DFT results

When lithium replacing silicon ($\mathrm{Li_{Si}}$) in 4H-SiC (4H, Si(k) site, neutral charge state, 3 unpaired electrons, defect concentration 1×10²⁰ cm⁻³, directionally averaged) is calculated with r2SCAN + T-matrix and Boltzmann transport (remark: this method missed its lab check; leaves out scattering by the defect's spin or reorientation; the change in the bonds probably reaches beyond the atoms calculated), the lattice thermal conductivity at 200 K is 314 W/(m K), the lattice thermal conductivity at 400 K is 140 W/(m K) and the lattice thermal conductivity at 600 K is 96.1 W/(m K).

When boron in an interstitial position ($\mathrm{B_{i}}$) in diamond (C) (charge-neutral paramagnetic centers with 1 unpaired electron, N$_{def}$ = 1×10^20 cm^-3) is calculated with r2SCAN + T-matrix and Boltzmann transport (remark: this method missed its lab check; leaves out scattering by the defect's spin or reorientation), the lattice thermal conductivity at 200 K is 1310 W/(m K), the lattice thermal conductivity at 400 K is 512 W/(m K) and the lattice thermal conductivity at 600 K is 417 W/(m K).